## W23CuN48 (C222, No. 21)
DFT (r2SCAN) results
largest atomic moment: 0.84 μB
magnetisation: 0.04 T
size of the spin polarisation at Fermi level: 100 %
lead of parallel spins over the best other order: 7 meV per magnetic atom

## WNi2ZnO6 (R3, No. 146)
DFT (r2SCAN) results
largest atomic moment: 1.60 μB
magnetisation: 0.00 T
lead of parallel spins over the best other order: -27 meV per magnetic atom

## NiZn7Hg8O16 (R-3m, No. 166)
r²SCANh results
remark: the magnetic order is undecided
largest atomic moment: 1.69 μB
magnetisation: 0.00 T

## V2TiO4 (Fd-3m, No. 227)
r²SCAN+U+rVV10 results
largest atomic moment: 2.12 μB
magnetisation: 0.00 T
lead of parallel spins over the best other order: -218 meV per magnetic atom

## Rh2Ca (Fd-3m, No. 227)
r²SCAN+rVV10 results
remark: the magnetic order is undecided
largest atomic moment: 0.24 μB
magnetisation: 0.10 T
size of the spin polarisation at Fermi level: 35 %
lead of parallel spins over the best other order: 3 meV per magnetic atom

## Y9In3O2 (P-3m1)
DFT (r2SCAN) results
remark: the magnetic order is undecided
largest atomic moment: 0.16 μB
magnetisation: 0.11 T
size of the spin polarisation at Fermi level: 15 %
lead of parallel spins over the best other order: 3 meV per magnetic atom

## NbS (Fm-3m, No. 225)
DFT (r2SCAN) results
largest atomic moment: 0.83 μB
magnetisation: 0.00 T
size of the spin polarisation at Fermi level: 0.00 %
lead of parallel spins over the best other order: -44.3 meV per magnetic atom

## ZnBa4 (I4/mmm, No. 139)
r²SCAN+rVV10 results
largest atomic moment: 0.13 μB
magnetisation: 0.00 T
size of the spin polarisation at Fermi level: 0.00 %
lead of parallel spins over the best other order: -8 meV per magnetic atom

## Mo16PdMg7O32 (I-42m, No. 121)
r²SCAN+U results
largest atomic moment: 1.76 μB
magnetisation: 0.00 T

## Gd2BaSe6 (Immm, No. 71)
DFT (r2SCAN) results
largest atomic moment: 6.99 μB
magnetisation: 0.00 T
lead of parallel spins over the best other order: -2 meV per magnetic atom

## MnGa2S4 (I-4)
r²SCAN+rVV10 results
largest atomic moment: 4.18 μB
magnetisation: 0.00 T
lead of parallel spins over the best other order: -8 meV per magnetic atom

## FePrSi (P4/nmm, No. 129)
DFT (r2SCAN) results
remark: 4f moments left out
largest atomic moment: 2.44 μB
magnetisation: 0.00 T
size of the spin polarisation at Fermi level: 0.00 %
lead of parallel spins over the best other order: -112 meV per magnetic atom

## ZrNi4Cu3O12 (Im-3, No. 204)
DFT (r2SCAN) results
largest atomic moment: 0.93 μB
magnetisation: 0.32 T
size of the spin polarisation at Fermi level: 100 %
lead of parallel spins over the best other order: 67 meV per magnetic atom

## Lu3Co2Cd (P4/mmm)
DFT (r2SCAN) results
largest atomic moment: 1.34 μB
magnetisation: 0.00 T
size of the spin polarisation at Fermi level: 0.00 %
lead of parallel spins over the best other order: -11 meV per magnetic atom

## V15TaP64 (C2, No. 5)
DFT (r2SCAN) results
largest atomic moment: 1.70 μB
magnetisation: 0.00 T

## Bi2Ru2O7 (Fd-3m)
DFT (r2SCAN) results
largest atomic moment: 0.97 μB
magnetisation: 0.00 T
size of the spin polarisation at Fermi level: 0.00 %
lead of parallel spins over the best other order: -78 meV per magnetic atom